Within r²SCAN, Nb₄Rh₄Sn₃Sb (space group P-43m) (+1% biaxial strain in the (111) plane, other dimensions held) is found to have a mean NN distance of 2.671 Å, a shortest Sn–X distance (X in the first shell) of 2.692 Å and a maximum distance from Sn to its first-shell neighbors of 2.700 Å.
Within r²SCAN, Ba2AlNbO6 (space group Fm-3m) (+2.4% uniaxial strain along [111], other dimensions held) is found to have a mean NN distance of 2.163 Å, a shortest Al–X distance (X in the first shell) of 1.996 Å and a maximum distance from Al to its first-shell neighbors of 1.996 Å.
AlAsSiSe (space group P3m1) (+2% uniaxial strain along [11-20], other dimensions held) was studied in HSE06+D3, where its mean NN distance equals 2.409 Å, its shortest Al–X distance (X in the first shell) equals 2.423 Å and its maximum distance from Al to its first-shell neighbors equals 2.434 Å.